{"compound": "calcite CaCO3", "space_group": "R-3c", "method": "PBE+D3", "reciprocal of the direction-averaged inverse hole effective mass [mₑ]": 2.594}
{"compound": "TaNbAsP", "space_group": "Imm2", "method": "PBEsol", "enthalpy of formation [eV/atom]": -0.9}
{"compound": "D022 TiAl3 (100) surface", "system": "7.6 Å film", "method": "LDA", "work function φ [eV]": 4.5}
{"compound": "Ni2MnGa (100) surface", "space_group": "I4/mmm", "system": "7.5 Å film", "method": "PBEsol", "surface formation energy [J m⁻²]": 2.1}
{"compound": "Hf3Sb", "space_group": "P6_3/mmc", "method": "PET-MAD-S 1.6 (machine-learned potential)", "wavenumber of the lowest-lying optical phonon at the Brillouin zone centre (negative if imaginary) [1/cm]": -39.08}
{"compound": "Zr4C3N", "space_group": "R-3m", "system": "C-site P (site 2 of 2), 1 in 12", "method": "PBEsol", "N(E) within ~0.4 eV of EF [states/eV per atom]": 0.221}
{"compound": "NbAs (110) surface", "space_group": "I4_1md", "system": "4.9 Å film", "method": "PET-OMat-S (machine-learned potential)", "surface formation energy [J m⁻²]": 1.5}
{"compound": "TeSeO6", "space_group": "C2", "system": "nanosheet, 2 layers", "method": "r2SCAN+D3(BJ)", "VBM depth below vacuum [eV]": 9.6}